DFT results

When ZnF2 in Pnma, no. 62 (under an applied pressure of 2.5 GPa) is calculated with PBEsol, the relative enthalpy ΔH (vs. rutile phase) is 102.3 meV/atom.

When rutile MoO2 in P42/mnm (at 5 GPa, started as Pnnm) is calculated with LDA (remark: doubtful: it includes the strain energy of another functional's geometry), the relative enthalpy ΔH (vs. rutile phase) is 0.010 meV/atom.